Calculated properties

the reaction AlClI2* → AlI2* + Cl* on Al/Cu-terminated θ-CuAl2(101) | RPBE//rev-vdW-DF2 | activation barrier from the adsorbed reactant 0.18 eV | energy of the transition state relative to the gas-phase reactant -0.75 eV
the reaction Ir(cyclo[CCH2CH2CHCHCH2CH2CH])* → Ir* + cyclo[CCH2CH2CHCHCH2CH2CH]* on Ir(100) | r²SCAN+rVV10//rev-vdW-DF2 (remark: the same calculation in rev-vdW-DF2 missed its lab check; a much lower path may exist; an earlier saddle may be higher; further bonds break past the saddle) | activation barrier from the adsorbed reactant 1.11 eV